{"formula": "monoclinic ZrO2", "sg": "P21/c", "case": "Se on O's site, charge +3, spin 1/2, on the O site with 3 Zr at a mean 2.09 Å, about C1 symmetry, nucleus: Zr with 7 O at 2.03 to 2.30 Å and 1 Se at 3.54 Å, 3.54 Å from the atom with the most spin", "xc": "PBEsol on HSE06 geometries", "remark": "this charge is never the stable one; the sign means little, as η is near 1", "quadrupole coupling eQVzz/h of ⁹¹Zr [MHz]": 25.6}